DFT results

freestanding (112)-oriented tetragonal HfO2 (P42/nmc) thin film with a thickness of 8 cation layers, orientation given for a 3.6 × 3.6 × 5.2 Å bulk cell, excess oxygen bound as peroxide, 1 O per 36 Å² cell on each surface; r²SCAN+rVV10 (remark: not checked against measurements); CN_eff (cation layer 1 from the higher-E_vac side) 5.8; CN_eff (cation layer 2 from the higher-E_vac side) 6.1; CN_eff (cation layer 3 from the higher-E_vac side) 7.1; CN_eff (cation layer 4 from the higher-E_vac side) 6.4; CN_eff (cation layer 5 from the higher-E_vac side) 6.0; CN_eff (cation layer 6 from the higher-E_vac side) 7.4